Simulation summary

* short-circuited TiN(111)/Hf0.5Zr0.5O2(001)/TiN(111) capacitor with a polar Pca2_1 film and N-terminated electrodes, thickness: 10 cation planes, alloy: ordered, electrodes: TiN (B1) strained to the film, model: abrupt single-domain, P reference: cubic fluorite: LDA on r²SCAN+rVV10 geometries (remark: not checked against measurements; an electrode reconstructed) internal electric field along the film normal (positive along the polarization) 6.8 MV/cm
* a shorted capacitor of polar (Pca21) Hf0.5Zr0.5O2 (001) between W(110) electrodes, 8 cation planes thick, ordered alloy, bcc W strained to fit the film, abrupt single-domain model, polarization counted from cubic fluorite, with Ta in place of the metal of the electrode's first plane at its top interface, polarized toward the top interface: PBEsol on r²SCAN+rVV10 geometries (remark: not checked against measurements) internal electric field along the film normal (positive along the polarization) -0.3 MV/cm
* a shorted capacitor of polar (Pca21) Hf0.5Zr0.5O2 (111) between Rh(111) electrodes, 6 cation planes thick, ordered alloy, fcc Rh strained to fit the film, abrupt single-domain model, polarization counted from cubic fluorite, with 1 O added for each outermost cation at its top interface, polarized toward the top interface: RPBE on r²SCAN+rVV10 geometries (remark: not checked against measurements) internal electric field along the film normal (positive along the polarization) 4.8 MV/cm
* wurtzite Al0.67Sc0.33N(0001) film sandwiched between two Mo(110) electrodes under short-circuit boundary conditions, 8 cation planes thick, ordered alloy with zigzag chains of the rarer cation, bcc Mo strained to fit the film, abrupt single-domain model, with Hf in place of all the outermost cations at its top interface, polarized away from the top interface: r²SCAN+rVV10 (remark: not checked against measurements) internal electric field along the film normal (positive along the polarization) 2.7 MV/cm